Simulation summary

* m-HfO2, (001) surface plane, 7.8 Å slab: HSE03 (remark: doubtful: the cells may differ in a second way, such as a distortion that only some of them made, so their differences needn't come from the stated change) ionisation energy 8.13 eV
* AuAgI2 [R3m], (11-20) surface, 6.8 Å film: PBEsol (remark: doubtful: the cells may differ in a second way, such as a distortion that only some of them made, so their differences needn't come from the stated change) ionisation energy 5.59 eV
* Ca2NF [R-3m], (11-20) surface plane, 3.5 Å slab: PBE ionisation energy 2.59 eV
* AgCl, slab cut parallel to the (001) plane, film thickness ~11 Å: r²SCAN+rVV10 ionisation energy 5.62 eV